DFT results

| formula | space group | functional | result |
|---|---|---|---|
| Ca2Fe2O5 | Pnma | r2SCAN+U | average phonon frequency of the Ca atoms 213 1/cm; average phonon frequency of the Fe atoms 263 1/cm; average phonon frequency of the O atoms 399 1/cm |
| YZr5O12 | P1 | DFT (r2SCAN) | average phonon frequency of the Y atoms 185 1/cm; average phonon frequency of the Zr atoms 217 1/cm; average phonon frequency of the O atoms 428 1/cm |
| AgZn2F5 | Cmcm | DFT (r2SCAN) | average phonon frequency of the Ag atoms 81 1/cm; average phonon frequency of the Zn atoms 188 1/cm; average phonon frequency of the F atoms 270 1/cm |
| BaCa4Se5 | C2/m | r2SCAN+rVV10 | average phonon frequency of the Ba atoms 101 1/cm; average phonon frequency of the Ca atoms 169 1/cm; average phonon frequency of the Se atoms 125 1/cm |